With r2SCAN+SOC, we obtain for BaIr [P6_3/mmc] a D(E) averaged from about 0.4 eV below to about 0.4 eV above EF of 1.133 states/eV per atom.
With r2SCAN, we obtain for S_P in HgSbP [P3m1] (1 in 24) a D(E) averaged from about 0.4 eV below to about 0.4 eV above EF of 0.290 states/eV per atom.
Calculations on Cd substituting for Ga (site 2 of 3) in In5Ga3Se7S [P1] (1 in 6) with PBEsol0 yield a computed maximum gap around the Fermi energy of 0.874 eV and a computed energy separation between the highest filled and lowest empty states of 0.000 eV.
Calculations on the (10-10) surface plane of Ba2MgF6 [P-3m1] (19.9 Å film) with vdW-DF2 (remark: doubtful: it includes the strain energy of another functional's geometry) yield a surface energy γ of 0.77 J/m2.
With HSE06, we obtain for Au_Cu (next to 7 La and 2 Ru) in La4RuCu3 [Pmm2] (1 in 12) a D(E) averaged from about 0.4 eV below to about 0.4 eV above EF of 0.642 states/eV per atom.
Calculations on a neutral Al vacancy (site 1 of 2) in Co2NiCuAl4 [Amm2] (32-atom cell) with r2SCAN yield a D(E) averaged from about 0.4 eV below to about 0.4 eV above EF of 0.509 states/eV per atom.
With r2SCAN, we obtain for Cs2NaIrCl6 [P-3m1] a computed maximum gap around the Fermi energy of 2.411 eV and a computed energy separation between the highest filled and lowest empty states of 2.411 eV.
With evGW0@r2SCAN, we obtain for Li2HfZr3N6 [Cm] a computed band-gap energy of 2.66 eV.
Calculations on the (001) surface plane of CrB-type strontium monogermanide (6.2 Å film) with r2SCAN yield a D(E) averaged from about 0.2 eV below to about 0.2 eV above EF of 1.090 states/eV per atom.
With HSE06, we obtain for neutral V_Ni (site 2 of 5) in TaMnNi14 [P4/mmm] (32-atom cell) a net spin magnetic moment per cell of 22.84 μB and a highest spin moment of any atom of 3.931 μB.
Calculations on Cl_S (next to 1 Re and 2 W) in a sheet of TaWReS6 (1 in 30) with r2SCAN+rVV10 yield a net spin magnetic moment per cell of 1 μB and a highest spin moment of any atom of 0.607 μB.
With HSE12s, we obtain for the (11-20) surface plane of Hf4C2AsTe [P-6m2] (5.1 Å film) a D(E) averaged from about 0.2 eV below to about 0.2 eV above EF of 0.505 states/eV per atom.
With PBEsol, we obtain for the (100) surface of CsAlH2 [Cmcm] (8.9 Å film) a surface energy γ of 0.34 J/m2.
With LDA, we obtain for Pb_Tl in Cs2TlVSe4 [I-42m] (1 in 4) a net spin magnetic moment per cell of 0.915 μB and a highest spin moment of any atom of 0.518 μB.
Calculations on Ba4TiSn3S12 [I4mm] with r2SCAN yield a theoretical density of 4.120 g cm⁻³, an average nearest-neighbor distance of 2.557 Å, a lattice constant a of 9.501 Å, a lattice parameter c of 11.95 Å, an avg. distance from Ti to its 6 NNs of 2.588 Å and an avg. distance from Sn to its 6 NNs of 2.698 Å.
Calculations on Co_Ag in NaY2AgSe4 [P2/m] (1 in 4) with PBEsol yield a substitutional energy of 1.08 eV.